DFT results

Compound	Space group	Case	Theory	Result
Ru	P63/mmc	ordered alloy with Os on 1 of 16 Ru sites, neutral Ru15Os cell of symmetry P-6m2	r2SCAN meta-GGA	average lattice constant a (per host unit cell) 2.705 Å; mean c lattice constant per host cell 4.267 Å
Mo (molybdenum)	Im-3m	ordered substitutional alloy with Mg occupying 1/16 of the Mo sites, neutral Mo15Mg supercell, space group Pm-3m	r2SCAN meta-GGA	average lattice constant a (per host unit cell) 3.154 Å